With PBE0-D3(BJ)//ωB97X-D3(BJ), we obtain for the gas-phase dissociative electron attachment e⁻ + Sc(SMe)3 → Sc(SMe)2⁻ (rearranged) + SMe (remark: not checked against measurements) a thermochemical threshold at 0 K of 2.80 eV.